crystal  symmetry  method  remark  result
Mo3Se4S2  P3m1  r2SCAN and r2SCAN+rVV10  signs depend on the cell's orientation  r33^el 1.30 pm/V; r51^el -0.18 pm/V; r22^el 0.10 pm/V; r13^el -0.07 pm/V
magnesium sulfide MgS  R3m  r2SCAN  signs depend on the cell's orientation  r33^el 0.01 pm/V; r13^el 0.18 pm/V; r51^el 0.18 pm/V; r22^el -0.07 pm/V
wurtz-stannite AgCd2GaSe4  -  r2SCAN and r2SCAN+rVV10  signs depend on the cell's orientation  r33^el 2.88 pm/V; r23^el -1.31 pm/V; r13^el -1.31 pm/V; r51^el -1.29 pm/V; r42^el -1.29 pm/V
SbO2F  Cc  r2SCAN  signs depend on the cell's orientation  r31^el -1.63 pm/V; r11^el -1.74 pm/V; r33^el -1.67 pm/V; r53^el -1.58 pm/V; r21^el -0.57 pm/V; r62^el -0.50 pm/V
TiP2S6  Fdd2  r2SCAN and r2SCAN+rVV10  signs depend on the cell's orientation  r23^el 5.09 pm/V; r33^el -3.48 pm/V; r42^el 3.94 pm/V; r13^el 1.27 pm/V; r51^el 0.79 pm/V
CdC2H3PO3·H2O  Pmn2_1  r2SCAN and r2SCAN+rVV10  signs depend on the cell's orientation  r33^el 0.48 pm/V; r23^el -0.16 pm/V; r13^el -0.13 pm/V; r51^el -0.11 pm/V; r42^el -0.15 pm/V
zinc beryllium sulfide Zn3BeS4  I-42m  r2SCAN  signs depend on the cell's orientation  r41^el 1.05 pm/V; r63^el 1.05 pm/V
Ba5Si2N6  P2_12_12_1  r2SCAN  signs depend on the cell's orientation  r63^el 0.80 pm/V; r41^el 0.76 pm/V; r52^el 0.72 pm/V
calcium silver titanium sulfide CaAg2TiS4  I-42m  r2SCAN  signs depend on the cell's orientation  r41^el 3.97 pm/V; r63^el 4.34 pm/V
Ag2SiTe3  Cc  r2SCAN and r2SCAN+rVV10  signs depend on the cell's orientation  r11^el -6.95 pm/V; r42^el -7.63 pm/V; r62^el 7.92 pm/V; r23^el -8.42 pm/V; r21^el 7.64 pm/V; r13^el -5.10 pm/V
indium aluminum tin fluoride InAlSnF6  Cm  r2SCAN and r2SCAN+rVV10  signs depend on the cell's orientation  r62^el 0.39 pm/V; r13^el 0.15 pm/V; r11^el -1.33 pm/V; r42^el 0.03 pm/V; r23^el 0.03 pm/V; r33^el 0.97 pm/V
CuAl3Se5  P1  r2SCAN  signs depend on the cell's orientation  r31^el -0.74 pm/V; r21^el 0.67 pm/V; r53^el -0.73 pm/V; r41^el 0.77 pm/V; r62^el 0.68 pm/V; r63^el 0.78 pm/V
magnesium mercury selenide MgHgSe2  Pmn2_1  r2SCAN and r2SCAN+rVV10  signs depend on the cell's orientation  r13^el 4.27 pm/V; r51^el 4.71 pm/V; r23^el -3.88 pm/V; r42^el -3.92 pm/V; r33^el -0.41 pm/V
lanthanum zirconium oxide La2Zr2O7  Cmc2_1  r2SCAN  signs depend on the cell's orientation  r13^el 0.20 pm/V; r23^el 0.05 pm/V; r51^el 0.21 pm/V; r33^el -0.24 pm/V; r42^el 0.05 pm/V
Li2ZnGeO4  Pmn21  r2SCAN  signs depend on the cell's orientation  r33^el -0.55 pm/V; r23^el 0.17 pm/V; r13^el 0.08 pm/V; r42^el 0.16 pm/V; r51^el 0.08 pm/V
tin niobium oxide SnNb2O6  R3m  r2SCAN  signs depend on the cell's orientation  r51^el -0.88 pm/V; r33^el -3.14 pm/V; r22^el 0.35 pm/V; r13^el -0.86 pm/V